Simulation summary

| crystal | space group | method | remark | enthalpy of mixing ΔH_mix from the Pmn21 end members Li2CdSnS4 and Li2CdGeS4 [meV atom⁻¹] |
|---|---|---|---|---|
| Li4Cd2SnGeS8 | Pm | HSEsol | doubtful: it includes the strain energy of another functional's geometry | 2.195 |